Compound & System & Functional & Remark & Thermochemical threshold energy at 0 K [eV] \\
\hline
dissociative electron attachment to gas-phase GaCl$_2$Br yielding GaClBr⁻ + Cl & - & r2SCAN-D4//ωB97X-D3(BJ) & not checked against measurements & 1.06 \\
gas-phase dissociative electron attachment e⁻ + Ga(OMe)3 → Ga(OMe)2⁻ + OCH3 & - & ωB97M-V//ωB97X-D3(BJ) & not checked against measurements & 1.38 \\
polar dissociation of gaseous Rh(O$_2$CH)$_3$ under electron impact (negative ion: Rh(O$_2$CH)$_2$⁻, positive ion: rearranged O$_2$CH⁺) & - & r2SCAN-D4//ωB97X-D3(BJ) & not checked against measurements & 9.08 \\
gas-phase dissociative electron attachment e⁻ + SiH3(OEt) → SiH3 + OEt⁻ & - & B2GP-PLYP-D3(BJ)//ωB97X-D3(BJ) & not checked against measurements & 3.09 \\
gas-phase dissociative electron attachment e⁻ + SiMeF2 → SiF2⁻ + CH3 & - & r2SCAN-D4//ωB97X-D3(BJ) & not checked against measurements & 1.44 \\
gas-phase electron–SiH$_2$FBr collision process yielding the SiH$_2$Br⁺ fragment ion, a neutral F atom and 2 free electrons & - & r2SCAN-D4//ωB97X-D3(BJ) & not checked against measurements & 14.29 \\
gas-phase electron–HOI collision process yielding the OH⁺ fragment ion, a neutral I atom and 2 free electrons & - & B2GP-PLYP-D3(BJ)//ωB97X-D3(BJ) & not checked against measurements & 14.84 \\
gas-phase dissociative ionization e⁻ + 2-C5F8 → C2F5⁺ + CF3CC + 2 e⁻ & parent molecule: octafluoro-2-pentyne & B2GP-PLYP-D3(BJ)//ωB97X-D3(BJ) & this method's mean absolute error is over its lab check's limit & 14.58 \\
gas-phase dissociative ionization e⁻ + SnH2(OMe2) → SnH2⁺ (as loosely held pieces) + Me2O + 2 e⁻ & - & PBE0-D3(BJ)//ωB97X-D3(BJ) & not checked against measurements & 8.37 \\
gas-phase dipolar dissociation e⁻ + [CuI]2 → CuI⁺ + CuI⁻ + e⁻ & - & PBE0-D3(BJ)//ωB97X-D3(BJ) & not checked against measurements & 9.76 \\
the gas-phase dissociative electron attachment e⁻ + SnH2(OH2) → SnH(OH2)⁻ (as loosely held pieces) + H & - & ωB97M-V//ωB97X-D3(BJ) & not checked against measurements & 1.63 \\
the gas-phase dissociative electron attachment e⁻ + IrO2F → IrOF + O⁻ & - & ωB97M-V//ωB97X-D3(BJ) & not checked against measurements & 2.57 \\
gas-phase dissociative electron attachment e⁻ + YCp3 → YCp2 + Cp⁻ & - & ωB97M-V//ωB97X-D3(BJ) & not checked against measurements & 2.39 \\
the gas-phase dissociative ionization e⁻ + SiHMe(OEt)2 → SiMe(OEt)2⁺ + H + 2 e⁻ & - & ωB97M-V//ωB97X-D3(BJ) & not checked against measurements & 9.72 \\
H⁻ + GeH$_2$(OH)⁺ ion-pair channel of gas-phase GeH$_3$(OH) under electron impact & - & B2GP-PLYP-D3(BJ)//ωB97X-D3(BJ) & not checked against measurements & 10.41 \\
gas-phase dissociative ionization e⁻ + BH(OMe)2 → B(OMe)2 + H⁺ + 2 e⁻ & - & PBE0-D3(BJ)//ωB97X-D3(BJ) & not checked against measurements & 17.99 \\